With HISS, we obtain for O vacancy near the amorphous Al2O3/amorphous InGaZnO4 interface (5.1 Å into the amorphous InGaZnO4 from interface 1, at a site bonded to 2 Ga + 2 Zn, Fermi level at the VBM of amorphous InGaZnO4, against O2 molecules) (remark: one site in one model; includes a wider rearrangement of the stack; not converged with the cell's size; a lower structure may be missing; not checked against measurements) a formation energy (q = +2) of -3.27 eV.
Calculations on atomic Cl adsorbed on Si/Ti-terminated C54-TiSi2(131) (axes a < b < c) with detailed balance with unit sticking on rev-vdW-DF2 (remark: this method missed its lab check on binding energies) yield a desorption rate constant at 200 °C, log10(k/s⁻¹) of -31.3, a desorption rate constant at 300 °C, log10(k/s⁻¹) of -23.4 and a desorption rate constant at 400 °C, log10(k/s⁻¹) of -17.9.
Calculations on gaseous RuF3(OH) (name: trifluoro(hydroxo)ruthenium) with ωB97X-D3(BJ) (remark: a ground state's spin is unsure) yield a shortest central atom–ligand distance d(Ru–F) of 1.836 angstrom, a longest Ru(center)–F(ligand) distance of 1.857 angstrom, a distance between the ruthenium and oxygen atoms of 1.862 angstrom, a minimum bond angle θ(F–Ru–F) of 91 °, a maximum F-Ru-F angle of 167 ° and a smallest fluorine–ruthenium–oxygen angle of 89 °.
With HSE06 + transition-state theory with a kT/h prefactor, we obtain for a threefold-coordinated Si atom (C_3≡Si•) near the interface of SiO2 on polar 4H-SiC faces (0.8 Å into the 4H-SiC from interface 1, the Si face, (0001), of 4H-SiC against SiO2, total charge 0, reaction: Si• + HCl → Si-Cl + H) (remark: one path at one site in one model; the released atom ends up bonded, not free; an end point may not be fully relaxed; not checked against measurements) a log10 of the reverse-reaction rate per second with zero-point vibrational energy correction, 125 °C of -15.6 and a log10 of the reverse-reaction rate per second with zero-point vibrational energy correction, 400 °C of -3.7.
Calculations on the aqueous cleavage of the Si-Si bond of SiH3-SiH3 (a cluster model of silicon) by two HF (3 further explicit waters, etchant at 1 mol/L, its parts already together, direct path with no adduct) with PBE0-D3(BJ)/SMD//B3LYP-D4 (remark: this method missed its lab check) yield an activation free energy at 25 °C (largest rise from the reactants or any earlier minimum) of 119.7 kJ mol⁻¹ and a log10(k_Eyring/s⁻¹) per bond at 25 °C with 1 mol/L pre-associated etchant of -8.2.
With PBE0-D3(BJ)//ωB97X-D3(BJ), we obtain for the gas-phase oxygen transfer Ru(tmm)(CO)2 + N2O → RuO(tmm)(CO)2 + N2 (tmm: trimethylenemethane) (remark: the same calculation in ωB97M-V missed its lab check on activation energies) a ΔH‡ (298 K, triplet path, vs. separated reactants) of 181.1 kJ mol⁻¹.
Calculations on the reaction TiCl4 → TiCl3* + Cl* (dissociative adsorption) on bare Ru(0001) (1.01 nm² cell) with RPBE//r²SCAN+rVV10 (remark: r2SCAN+rVV10 missed its lab check on barriers; a higher saddle may lie on the way; other bonds change too; the saddle covers only a later part of the step) yield a forward reaction barrier from the adsorbed state of 0.18 eV, a transition-state energy relative to the separated reactants of -0.72 eV and a reverse activation energy of 0.22 eV.
With scalar-relativistic Hartree-Fock, we obtain for a free pair of neutral titanium and zinc atoms (lowest electronic state found, relative to the separate atoms) (remark: not checked against measurements) an interatomic potential energy U(r) at r = 1.8 Å of 5.782 eV, an interatomic potential energy U(r) at r = 2 Å of 3.347 eV, an interatomic potential energy U(r) at r = 2.2 Å of 1.988 eV and an interatomic potential energy U(r) at r = 2.4 Å of 1.286 eV.
Calculations on electron-impact dissociative attachment of WSCl2 gas forming WSCl and Cl⁻ with B2GP-PLYP-D3(BJ)//ωB97X-D3(BJ) (remark: not checked against measurements; a ground state's spin is unsure) yield a thermochemical reaction threshold ΔE(0 K) of 1.13 eV.
Calculations on Si(CH3)(OH)(ads) → CH3(ads) + SiOH(ads) on W(110) with harmonic transition-state theory on optB88-vdW//rev-vdW-DF2 (remark: the same calculation in rev-vdW-DF2 missed its lab check on barriers) yield a lg(k_fwd/s⁻¹) at 200 °C of 6.5, a lg(k_fwd/s⁻¹) at 300 °C of 7.6, a lg(k_fwd/s⁻¹) at 400 °C of 8.4 and a log10 kb (s⁻¹ per site, unit coverages) at 300 °C of 3.1.
With PW6B95-D3(BJ)//ωB97X-D3(BJ), we obtain for the gas-phase oxygen transfer Rh(acac) + N2O → RhO(acac) + N2 (acac: acetylacetonate) (remark: the same calculation in ωB97M-V missed its lab check on transition metals' reaction enthalpies; a ground state's spin is unsure) a 298 K reaction enthalpy of -209.0 kJ mol⁻¹.
Calculations on aluminum interstitial in amorphous MgAl2O4 (Fermi level at mid-gap) with DFT (r2SCAN) (remark: not checked against measurements; a learned potential made the glass) yield an energetically favoured charge state of 3 e.
Calculations on O_i close to the Si(001)–Si4O5N2 boundary (0.9 Å into the Si from interface 2, bonded to 2 Si at charge 0) with HISS (remark: one site in one model; shallow levels aren't counted) yield a defect charge stable across the Si bandgap of 0.00 e.
Calculations on a B interstitial (B(i)) in c-BN (charge 0, spin 1/2, about C2v symmetry, nucleus: B with 4 N at 1.54 to 1.58 Å, 2.43 Å from the atom with the most spin, mean of 2 alike) with PBEsol on HSE06 geometries yield an isotropic component of the boron-11 hyperfine interaction of 4.26 MHz, an A_dip(¹¹B) (A∥ = A_iso + 2A_dip) of 1.00 MHz, a ¹¹B nuclear quadrupole coupling eQV_zz/h of -0.24 MHz and a N↑ − N↓ in the atom's Voronoi cell of 0.001 electrons.
With DFT (PBEsol), we obtain for wurtzite Al0.83Sc0.17N doped with 12.5% Y on the cation sites (stress-free, one quasi-random Al34Sc8Y6N48 cell, uniform polarization reversal through the layered hexagonal structure) (remark: the same calculation in r2SCAN+rVV10 missed its lab check; real films switch at far lower fields) an intrinsic coercive field from max. dE/dP along the path, forward switching of 13.9 MV/cm and an intrinsic coercive field for backward switching, from the steepest slope of the energy path of 15.5 MV/cm.
With r²SCAN+rVV10, we obtain for copper (111) surface, bare before adsorption, with 13.7 × 10¹⁴ N atoms/cm² adsorbed (0.66 nm² cell) (remark: a rebuilt layer, which a real surface needn't reach) a number of severed backbonds in the slab cell of 41.
With r²SCAN-D4/SMD//B3LYP-D4, we obtain for Si-O hydrolysis aided by H2NCH2CH2NH2 (aqueous, SiO2 modeled as the cluster Si(OH)2F-OSiH3) (3 further explicit waters, etchant at 1 mol/L, associative path) (remark: this method missed its lab check) a free energy of the pre-reaction complex with respect to the isolated reactants at 25 °C of -18.2 kJ mol⁻¹, a Gibbs free energy of the first transition state (Si-O bond formation and 2 H transfers) relative to the separated reactants at 25 °C of 22.7 kJ mol⁻¹, a ΔG(INT) vs. separated reactants (adduct, 25 °C) of -5.3 kJ mol⁻¹, a ΔG of TS2 vs. separated reactants (Si–O cleavage, 25 °C) of 20.0 kJ mol⁻¹ and a relative free energy of the product complex (PC) at 25 °C, with the sum of the isolated reactants set to zero of -17.7 kJ mol⁻¹.
Calculations on wurtzite Al0.67Sc0.33N doped with 16.7% La on the cation sites ((0001) film at 0% biaxial strain, one quasi-random Al24Sc16La8N48 cell) with HSE06 on r²SCAN+rVV10 geometries (remark: this method missed its lab check) yield a calculated VBM–CBM gap (counting any defect levels) of 3.24 eV.
Calculations on H2O adsorbed on a full inhibitor layer of bis(dimethylamino)dimethylsilane (bound by SiMe2(NMe2)2 + H* → SiC4H12N* + C2H7N; 2.0 per nm²) on β-Si3N4(0001) with 6.0 OH and 6.0 NH per nm² (1.50 nm² cell) with ωB97M-V//r²SCAN+rVV10 (remark: r2SCAN+rVV10 missed its lab check on layers' densities and losses; the slab has a lower form) yield an adsorption energy for molecular (undissociated) adsorption, negative if favourable of -0.31 eV.
With LAK + Boltzmann transport with a constant mean free path, we obtain for LiAg (#141) (r2SCAN structure) (remark: the same calculation in r2SCAN missed its lab check; the lattice has imaginary phonons at 295 K in one or more functionals; the mean Hall coefficient's sign depends on the scattering that is assumed) an ordinary low-field Hall coefficient RH for B ∥ a at 295 K (negative for electrons) of -1.16 ×10⁻¹⁰ m³/C, an ordinary weak-field Hall coefficient at 295 K with the field along the c axis (negative for electron-like carriers) of -1.15 ×10⁻¹⁰ m³/C and a direction-averaged ordinary low-field Hall coefficient RH at 295 K (negative for electrons) of -1.15 ×10⁻¹⁰ m³/C.
With DFT (r2SCAN), we obtain for heavily strontium-doped ZnO (P63mc, 6.25% of the zinc replaced, 2.6×10²¹ dopant atoms/cm³) (periodic array of neutral dopants, at the undoped r2SCAN lattice, no spin-orbit coupling) (remark: not checked against measurements) a conduction band velocity normalized to the undoped band's at the level one electron per dopant would reach (corrected for the dopant array's band folding) of 1.02, an unfolded conduction band (CB) weight at the Fermi level for an electron density equal to the dopant density of 88 %, a site-projected CB weight on Sr (at the filling level for 1 electron/dopant) of 1.1 % and a projected weight of the undoped conduction band on the atom to be replaced, at the level one electron per dopant would reach of 2.6 %.
Calculations on the aqueous reaction HF + H8O13Si8 (SMILES O[Si]12O[SiH]3O[SiH]4O[SiH]5O[SiH](O3)O[SiH](O[SiH](O5)O[SiH](O4)O1)O2) → H7FO12Si8 (SMILES F[Si]12O[SiH]3O[SiH]4O[SiH]5O[SiH](O3)O[SiH](O[SiH](O5)O[SiH](O4)O1)O2) + H2O (undissociated molecules at 1 mol/L in pure water, no explicit solvent) with PBE0-D3(BJ)/SMD//B3LYP-D4 (remark: checked against only a few measurements; the continuum hydrates HF too weakly) yield a Gibbs free energy of reaction at 25 °C of -26.7 kJ mol⁻¹.
With HISS, we obtain for interstitial H near the interface of Al2O3 on GaN(0001) (0.6 Å into the amorphous Al2O3 from interface 1, the Ga face, (0001), of GaN against Al2O3, bonded to 1 O at charge +1, bonded to 1 Al at charge -1) (remark: one site in one model; shallow levels aren't counted; its depth differs with its charge) an equilibrium charge state with EF = E_VBM of GaN of 1 e and a lowest-energy charge state with the Fermi level at the GaN CBM of -1 e.
With rev-vdW-DF2, we obtain for butanal adsorbed on bare θ-TaN(0001), ending in Ta (coverage 1.12 per nm², intact) (remark: the same calculation in r2SCAN+rVV10 missed its lab check; the surface is metastable, as it has a lower form) an adsorption energy, defined as E(adsorbate/surface) − E(surface) − E(free adsorbate) of -3.15 eV.
With HSE06 on r²SCAN geometries, we obtain for Y-doped InGaZnO4 (R3m, 25% of Ga sites substituted, 3.1×10²¹ cm⁻³) (crystal with Ga and Zn in separate layers, periodic array of neutral dopants, at the undoped r2SCAN lattice, no spin-orbit coupling) (remark: not checked against measurements) a ΔEV on doping (host-core aligned) of 0.023 eV, a fraction of spectral weight preserved at the valence band edge of 93 %, an Y character of the VBM of 0.7 %, a shift of the conduction band minimum on doping, referenced to the host atomic cores of 0.188 eV, an unfolded spectral weight of the conduction band minimum of 89 % and a percentage contribution of yttrium to the conduction band minimum (CBM) of 2.8 %.
With r²SCAN ΔSCF, we obtain for an In atom (with a share of the trapped electrons; neighbours O at 2.13, 2.16, 2.17 and 2.39 Å; nearest metal Zn at 2.88 Å; 1.91 Å from the defect) at an O vacancy (charge 0; the missing O was bonded to 2 In and 2 Zn; nearest metals Zn at 1.6 Å, In at 1.9 Å, In at 2.2 Å, Zn at 2.4 Å and In at 3.5 Å) in amorphous phase of In-Ga-Zn-O with 2:1:1 cation stoichiometry (remark: not checked against measurements; a learned potential made the glass) a core-electron binding energy shift ΔCEBE of In 3d from the In mean in the defect-free film of 0.06 eV.
With r²SCAN ΔSCF on r²SCAN+rVV10 geometries, we obtain for a Si atom (in a molecule with no bond to the surface; bonded to 3 O and C) of intact adsorbed (3-aminopropyl)triethoxysilane on low-cristobalite SiO2 (101) facet terminated by single silanols at 4.9/nm² (coverage 0.61 per nm²) (remark: not checked against measurements) a core-level Si 2p3/2 binding-energy shift (relative to Si bonded to 3 O and C in gaseous APTES) of 0.38 eV, an initial-state part of the Si 2p3/2 shift (relative to Si bonded to 3 O and C in gaseous APTES) of 0.92 eV and a final-state (screening) part of the Si 2p3/2 shift (relative to Si bonded to 3 O and C in gaseous APTES) of -0.54 eV.
Calculations on Rh (#225) (in biaxial tension in (110), equal strains in the plane, free along its normal) with DFT (PBEsol) (remark: not checked against measurements; in r2SCAN an instability sets in before the peak) yield an ideal biaxial strength (first maximum of the true stress) of 40.1 GPa and a biaxial ε_eng at σ_peak of 14 %.
With r²SCAN+rVV10//rev-vdW-DF2, we obtain for ring scission of cyclo[C(CH)CCCHCH]* giving the open chain CHC(C)CHCHC* on Si-terminated NiSi2(111) (remark: the same calculation in rev-vdW-DF2 missed its lab check; the saddle has no imaginary mode on a rigid slab) an Ea from the adsorbed reactant of 1.91 eV.
Calculations on the gas-phase dissociation W(NH2)⁻ → W + NH2⁻ with ωB97M-V//ωB97X-D3(BJ) (remark: not checked against measurements; includes a large, rough spin-orbit shift; a ground state's spin is unsure) yield an energy change on dissociation at 0 K of 3.82 eV.
With RPBE-D3//r²SCAN+rVV10, we obtain for AlMe2Cl on clean GaSb(110) (coverage 0.63 per nm², intact) (remark: the same calculation in r2SCAN+rVV10 missed its lab check; counts from the monomer, though the vapour can be largely dimers) an adsorption energy, defined as E(adsorbate/surface) − E(surface) − E(free adsorbate) of -1.14 eV.
Calculations on the second transition state for W–O bond cleavage by aqueous F⁻ in the WO3 cluster model WO2(OH)-OWO2OH (3 further explicit waters, etchant at 1 mol/L, a path on which the metal first binds the new group; at this point: H transfer) with ωB97M-V/SMD//B3LYP-D4 yield a Wiberg index of the scissile W–O bond to the leaving group of 0.28, an IAO charge on the central W atom of 2.09 e and a net atomic charge of the leaving O from IAO population analysis of -0.87 e.